First-principles data

Compound & Space group & Case & Functional & Remark & Defect formation energy [eV] \\
\hline
Ag2 Ge2 Sr1 & I4/mmm & neutral silver vacancy, 25-atom supercell, referenced to the pure elements & DFT-PBEsol & - & 1.02 \\
Nb1 O8 Ta1 Y2 & C2 & neutral interstitial oxygen, 24-atom supercell, referenced to the pure elements & DFT-r2SCAN & doubtful: it includes the strain energy of another functional's geometry & 1.66 \\
Al1 In1 N6 Sc4 & Cmmm & neutral nitrogen vacancy (site 1 of 4), 24-atom supercell, referenced to the pure elements & PET-OMat-S (machine-learned potential) & - & 1.80 \\
Mo3 N5 W2 & P-6m2 & neutral nitrogen vacancy (next to 6 Mo), 40-atom supercell, referenced to the pure elements & SevenNet-l3i5 (machine-learned potential) & - & 1.52 \\